{"formula": "CsH2I", "sg": "Pmmn", "xc": "PBEsol+D3(BJ)", "remark": "without LO-TO splitting", "maximum zone-center phonon frequency (no LO-TO splitting) [cm^-1]": 4057}
{"formula": "Ba3Sr2Sb3", "sg": "P63/mcm, hexagonal", "case": "substitutional Ca impurity at the Sr site (CaSr), 1/12 substitution", "xc": "PBEsol", "average DOS within approximately ±0.4 eV of the Fermi level [states/eV per atom]": 0.481}
{"formula": "Hf2Se3", "sg": "C2/c", "case": "(010) surface, 16.7 Å film", "xc": "HSE06", "remark": "doubtful: it includes the strain energy of another functional's geometry", "surface energy γ [J m⁻²]": 0.59}
{"formula": "Co3Ga2", "sg": "P4/mmm, tetragonal", "xc": "PBEsol", "remark": "without LO-TO splitting", "maximum zone-center phonon frequency (no LO-TO splitting) [cm^-1]": 274}
{"formula": "AlGa3P2Sb2", "sg": "Pm", "xc": "PET-OMAD-S (machine-learned potential)", "K_0 [GPa]": 62}
{"formula": "Hf2IrRhAs2", "sg": "P-4m2, tetragonal", "xc": "r²SCAN", "K_0 [GPa]": 173}
{"formula": "Pb6Se5Te", "sg": "Pmmm, orthorhombic", "case": "neutral Se vacancy defect (VSe) (site 1 of 3), cell size N_atoms = 24", "xc": "r²SCAN", "mean outward displacement of first-shell atoms from the defect site [angstrom]": -0.079, "maximum host-atom displacement [angstrom]": 0.132}
{"formula": "TiNbNi2", "sg": "Imma", "xc": "PET-OMat-S (machine-learned potential)", "G_VRH [GPa]": 58.96, "modulus of elasticity (Hill average) [GPa]": 157.9, "highest Gamma-point phonon wavenumber of the calculated cell [cm^-1]": 264.0, "mixing energy relative to TiNi and NbNi in the P4/nmm structure [meV atom⁻¹]": -27.69, "Hill-averaged Poisson ratio": 0.339, "polycrystalline longitudinal sound velocity [km/s]": 5.649}